Crystal; Symmetry; System; Theory; Remark; Result
Ru3Ge; Pm-3m; -; HSE06 hybrid DFT; without LO-TO splitting; highest optical phonon frequency at Γ 215 cm^-1
ordered Hg0.25Zn0.75Se; P-4m2; -; r2SCAN meta-GGA; -; formation energy from the elements -0.70 eV atom⁻¹
NaSrSnNbO6; F-43m; -; HSE06 hybrid DFT; -; computed lowest direct bandgap 5.117 eV
Pd2Si3; P63/mmc; -; HSE06 hybrid DFT; -; lowest ω_opt(Γ) (< 0 if imaginary) -28.20 cm^-1
ZnO2; Fm-3m; -; r2SCAN meta-GGA; -; V/N 9.7 A^3/atom
H4GeNI3; R3; -; HSE06+D3; doubtful: two programs disagree under rev-vdW-DF2; "length of lattice vector c 11.97 angstrom; average distance from the I site to its 2 nearest neighbors 2.710 angstrom"
Na2CN2; C2/m; -; HSE06 hybrid DFT; -; computed lowest direct bandgap 4.478 eV
Au2Co2TeO6; C2/m; +3% biaxial strain in the (010) plane; HSE06 hybrid DFT; -; maximum local spin moment 2.716 μ_B